Simulation summary

We ran r2SCAN on P1 Rb1 S2 in Cc and found that its E_f is -0.79 eV per atom.

When ordered Sr0.5Ca0.5AgNiSi2 in C222 is calculated with PBEsol, the E_f is -0.41 eV per atom.

We ran SevenNet-l3i5 (machine-learned potential) on Co2 Cr1 in P63/mmc and found that its E_f is 0.05 eV per atom.

We ran r2SCAN+SOC on ordered In0.75Ga0.25P in P-4m2 and found that its E_f is -0.39 eV per atom.

We ran LDA on Al2 As3 B4 P3 in Cm (remark: doubtful: it includes the strain energy of another functional's geometry) and found that its E_f is -0.09 eV per atom.

When Pd5SbGe in P4/mmm is calculated with MACE-MPA-0 (machine-learned potential), the E_f is -0.45 eV per atom.

When Ge1 N3 Sr3 in R-3 is calculated with r2SCAN, the E_f is -0.81 eV per atom.

We ran LDA on Ag2 V1 in Cmcm (remark: not the ground state; doubtful: it includes the strain energy of another functional's geometry) and found that its E_f is 0.40 eV per atom.

We ran vdW-DF2 on V2NiPd5 in I4/mmm and found that its E_f is -0.14 eV per atom.

We ran rSCAN on Au1 Si1 Sr1 in P-6m2 and found that its E_f is -0.69 eV per atom.

When Bi2 Mg2 Zn1 in P3m1 is calculated with HSE06 (remark: doubtful: it includes the strain energy of another functional's geometry), the E_f is -0.19 eV per atom.

When KCoSe2 in R3m is calculated with BLYP, the E_f is -0.59 eV per atom.

We ran HSE06 on Co2 Ge2 Zn1 in P-3m1 and found that its E_f is 0.12 eV per atom.

When ordered Ga0.5Al0.5BAs2 in Cm is calculated with PET-MAD-S 1.6 (machine-learned potential), the E_f is -0.16 eV per atom.

When Na1 S1 Sc1 Se1 in R3m is calculated with r2SCAN, the E_f is -1.83 eV per atom.

When VS (vanadium monosulfide) in P-6m2 is calculated with HSE06 (remark: doubtful: it includes the strain energy of another functional's geometry), the E_f is -0.96 eV per atom. Experiment gives VS (phase not stated) a formation enthalpy of -188 kJ/mol (298 K).

When Au1 Ga1 S1 Te1 in I212121 is calculated with optB88-vdW, the E_f is -0.28 eV per atom.

When C4 Ti3 V1 in Pm-3m is calculated with HSE06 (remark: doubtful: it includes the strain energy of another functional's geometry), the E_f is -0.90 eV per atom.

We ran PBEsol on Si1 Zn1 Zr1 in P-6m2 and found that its E_f is -0.61 eV per atom.

When Ge2 In1 Sc1 Se5 in P3m1 is calculated with r2SCAN (remark: doubtful: it includes the strain energy of another functional's geometry), the E_f is -0.76 eV per atom.

When B2 P1 Sb1 in I-42d is calculated with r2SCAN, the E_f is -0.02 eV per atom.

When Bi1 F8 Mg1 Sb1 in Cm is calculated with LAK (remark: doubtful: it includes the strain energy of another functional's geometry), the E_f is -3.01 eV per atom.

We ran HSE06 on O1 Sc1 Zr3 in Pm-3m and found that its E_f is -1.12 eV per atom.

When Al2 O1 S7 W2 in Imm2 is calculated with rev-vdW-DF2 (remark: doubtful: it includes the strain energy of another functional's geometry), the E_f is -0.90 eV per atom.